Computed values

r²SCAN gives As at a substitutional site complexed with O at a substitutional site (As(C)–O(C)) in C (#227) (charge +1, Cs symmetry) an interatomic distance d_O–C from the defect O, averaged over 2 adjacent C atoms of 1.418 Å and a total spin moment m_spin of 0 μB.